{"compound": "LaGeBi", "space_group": "Cmcm", "method": "r2SCAN+rVV10", "spin polarisation of the current, negative for the minority spin [%]": 0.00, "root-mean-square Fermi velocity [10⁵ m/s]": 9.17, "lowest plasma frequency of any direction [eV]": 1.74, "resistivity times mean free path [10⁻¹⁶ Ω m²]": 23.2, "resistivity times mean free path, along the best axis [10⁻¹⁶ Ω m²]": 16.0, "resistivity times mean free path, along the worst axis [10⁻¹⁶ Ω m²]": 86.7}
{"compound": "Lu5Se4", "space_group": "R-3m", "method": "DFT-r2SCAN", "spin polarisation of the current, negative for the minority spin [%]": 3, "lowest plasma frequency of any direction [eV]": 2.76, "highest plasma frequency of any direction [eV]": 3.23, "resistivity times mean free path [10⁻¹⁶ Ω m²]": 23.8, "resistivity times mean free path, along the best axis [10⁻¹⁶ Ω m²]": 21.6, "resistivity times mean free path, along the worst axis [10⁻¹⁶ Ω m²]": 29.7}
{"compound": "δ′-NbN", "method": "DFT-r2SCAN", "spin polarisation of the current, negative for the minority spin [%]": 0.00, "lowest plasma frequency of any direction [eV]": 2.92, "highest plasma frequency of any direction [eV]": 3.42, "resistivity times mean free path [10⁻¹⁶ Ω m²]": 25.1, "resistivity times mean free path, along the best axis [10⁻¹⁶ Ω m²]": 20.0, "resistivity times mean free path, along the worst axis [10⁻¹⁶ Ω m²]": 28.7}
{"compound": "Mg3Ag", "space_group": "P63/mmc", "method": "DFT-r2SCAN", "spin polarisation of the current, negative for the minority spin [%]": 0.00, "lowest plasma frequency of any direction [eV]": 6.99, "highest plasma frequency of any direction [eV]": 7.06, "resistivity times mean free path [10⁻¹⁶ Ω m²]": 11.7, "resistivity times mean free path, along the best axis [10⁻¹⁶ Ω m²]": 11.5, "resistivity times mean free path, along the worst axis [10⁻¹⁶ Ω m²]": 11.7}
{"compound": "Ba5Te3I3", "space_group": "C2/m", "method": "DFT-r2SCAN", "spin polarisation of the current, negative for the minority spin [%]": 0.00, "lowest plasma frequency of any direction [eV]": 1.55, "highest plasma frequency of any direction [eV]": 2.30, "resistivity times mean free path [10⁻¹⁶ Ω m²]": 62.4, "resistivity times mean free path, along the best axis [10⁻¹⁶ Ω m²]": 45.4, "resistivity times mean free path, along the worst axis [10⁻¹⁶ Ω m²]": 91.1}
{"compound": "Sc4SbS3", "space_group": "P6_3/mmc", "method": "DFT-r2SCAN", "spin polarisation of the current, negative for the minority spin [%]": 0.00, "lowest plasma frequency of any direction [eV]": 1.63, "highest plasma frequency of any direction [eV]": 4.04, "resistivity times mean free path [10⁻¹⁶ Ω m²]": 17.8, "resistivity times mean free path, along the best axis [10⁻¹⁶ Ω m²]": 13.1, "resistivity times mean free path, along the worst axis [10⁻¹⁶ Ω m²]": 62.3}
{"compound": "Zr2CoAl8", "space_group": "P4/mmm", "method": "DFT-r2SCAN", "spin polarisation of the current, negative for the minority spin [%]": 0.00, "lowest plasma frequency of any direction [eV]": 2.58, "highest plasma frequency of any direction [eV]": 5.14, "resistivity times mean free path [10⁻¹⁶ Ω m²]": 18.0, "resistivity times mean free path, along the best axis [10⁻¹⁶ Ω m²]": 13.9, "resistivity times mean free path, along the worst axis [10⁻¹⁶ Ω m²]": 43.5}
{"compound": "TaMoTe4", "space_group": "Pmn2_1", "method": "r2SCAN+rVV10", "spin polarisation of the current, negative for the minority spin [%]": 0.00, "root-mean-square Fermi velocity [10⁵ m/s]": 3.71, "lowest plasma frequency of any direction [eV]": 1.28, "resistivity times mean free path [10⁻¹⁶ Ω m²]": 37.6, "resistivity times mean free path, along the best axis [10⁻¹⁶ Ω m²]": 21.1, "resistivity times mean free path, along the worst axis [10⁻¹⁶ Ω m²]": 101.1}
{"compound": "Ti2CN", "space_group": "R-3m", "method": "DFT-r2SCAN", "spin polarisation of the current, negative for the minority spin [%]": 0.00, "lowest plasma frequency of any direction [eV]": 6.10, "highest plasma frequency of any direction [eV]": 6.25, "resistivity times mean free path [10⁻¹⁶ Ω m²]": 8.8, "resistivity times mean free path, along the best axis [10⁻¹⁶ Ω m²]": 8.7, "resistivity times mean free path, along the worst axis [10⁻¹⁶ Ω m²]": 8.9}
{"compound": "Mg3Zr3N", "space_group": "Fd-3m", "method": "DFT-r2SCAN", "spin polarisation of the current, negative for the minority spin [%]": 5, "lowest plasma frequency of any direction [eV]": 1.62, "highest plasma frequency of any direction [eV]": 1.62, "resistivity times mean free path [10⁻¹⁶ Ω m²]": 36.0, "resistivity times mean free path, along the best axis [10⁻¹⁶ Ω m²]": 36.0, "resistivity times mean free path, along the worst axis [10⁻¹⁶ Ω m²]": 36.0}
{"compound": "ZrRhCu2", "space_group": "Pmmn", "method": "r2SCAN+rVV10", "spin polarisation of the current, negative for the minority spin [%]": 0.00, "root-mean-square Fermi velocity [10⁵ m/s]": 4.40, "lowest plasma frequency of any direction [eV]": 3.58, "resistivity times mean free path [10⁻¹⁶ Ω m²]": 14.1, "resistivity times mean free path, along the best axis [10⁻¹⁶ Ω m²]": 10.1, "resistivity times mean free path, along the worst axis [10⁻¹⁶ Ω m²]": 19.9}
{"compound": "SbTeSe4", "space_group": "P2/m", "method": "r2SCAN+rVV10", "spin polarisation of the current, negative for the minority spin [%]": 0.00, "root-mean-square Fermi velocity [10⁵ m/s]": 4.34, "lowest plasma frequency of any direction [eV]": 2.45, "resistivity times mean free path [10⁻¹⁶ Ω m²]": 32.4, "resistivity times mean free path, along the best axis [10⁻¹⁶ Ω m²]": 28.6, "resistivity times mean free path, along the worst axis [10⁻¹⁶ Ω m²]": 37.7}
{"compound": "BaMg2Ge2", "space_group": "I4/mmm", "method": "DFT-r2SCAN", "spin polarisation of the current, negative for the minority spin [%]": 0.00, "lowest plasma frequency of any direction [eV]": 1.93, "highest plasma frequency of any direction [eV]": 1.98, "resistivity times mean free path [10⁻¹⁶ Ω m²]": 63.4, "resistivity times mean free path, along the best axis [10⁻¹⁶ Ω m²]": 60.0, "resistivity times mean free path, along the worst axis [10⁻¹⁶ Ω m²]": 65.2}
{"compound": "AgZn3", "space_group": "P6_3/mmc", "method": "DFT-r2SCAN", "spin polarisation of the current, negative for the minority spin [%]": 0.00, "lowest plasma frequency of any direction [eV]": 8.84, "highest plasma frequency of any direction [eV]": 8.86, "resistivity times mean free path [10⁻¹⁶ Ω m²]": 9.4, "resistivity times mean free path, along the best axis [10⁻¹⁶ Ω m²]": 9.2, "resistivity times mean free path, along the worst axis [10⁻¹⁶ Ω m²]": 9.5}
{"compound": "Pd5Te", "space_group": "C2/m", "method": "r2SCAN+rVV10", "spin polarisation of the current, negative for the minority spin [%]": 0.00, "root-mean-square Fermi velocity [10⁵ m/s]": 3.90, "lowest plasma frequency of any direction [eV]": 3.94, "resistivity times mean free path [10⁻¹⁶ Ω m²]": 11.8, "resistivity times mean free path, along the best axis [10⁻¹⁶ Ω m²]": 10.9, "resistivity times mean free path, along the worst axis [10⁻¹⁶ Ω m²]": 13.5}
{"compound": "YSiB", "space_group": "P-6m2", "method": "DFT-r2SCAN", "spin polarisation of the current, negative for the minority spin [%]": 0.00, "lowest plasma frequency of any direction [eV]": 3.59, "highest plasma frequency of any direction [eV]": 3.70, "resistivity times mean free path [10⁻¹⁶ Ω m²]": 27.7, "resistivity times mean free path, along the best axis [10⁻¹⁶ Ω m²]": 26.8, "resistivity times mean free path, along the worst axis [10⁻¹⁶ Ω m²]": 28.2}